First-principles data

With PBEsol, we obtain for TaAlF6 (space group Fm-3m) a hole eff. mass (directional harmonic avg.) of 0.942 mₑ, a stiffness matrix element C11 of 27.28 GPa, a stiffness matrix element C12 of 11.77 GPa and a stiffness matrix element C44 of -0.10 GPa.

In the lab, Mg2C3 (Pnnm) shows a formation enthalpy of 79.5 kJ/mol, or 0.165 eV/atom (298 K). With PBEsol, we obtain for Mg2C3 (space group C2/m) a formation energy from the elements of 0.21 eV per atom.

With PBEsol, we obtain for BiTl2YSe4 (space group P2/m) a Debye temperature from elastic constants of 193.1 K.

With PBEsol, we obtain for LiBa2 (space group I4/mcm) an average volume per atom of 47.2 Å^3/atom.